PBEsol predicts that the (100) surface of BaSnNb2O8 (C2/m) (4.5 Å film) has an E_surf of 1.43 J/m².